Simulation summary

InGaZnO4 (No. 10), phosphorus-for-oxygen substitution, Ga and Zn ordered in rows, charge +2, spin 1/2, on the O site with 2 Ga and 2 Zn at a mean 2.03 Å, about C1 symmetry, nucleus: Ga with 4 O at 1.85 to 2.18 Å and 1 P at 2.32 Å, 2.32 Å from the atom with the most spin by DD-PBE0 on HSE06 geometries (remark: this charge is never the stable one; the isotropic part lacks core polarization) -> Fermi contact term for ⁶⁹Ga 19.6 MHz, ⁶⁹Ga anisotropic hyperfine parameter b (A∥ = a + 2b) 8.58 MHz